{"formula": "In3PS3", "sg": "Cm, monoclinic", "xc": "r2SCAN", "average distance from the P site to its 4 nearest neighbors [Å]": 2.539}
{"formula": "ordered Mg2In0.5Ga0.5PN4", "sg": "Pm, monoclinic", "xc": "r2SCAN", "average distance from the P site to its 4 nearest neighbors [Å]": 1.663}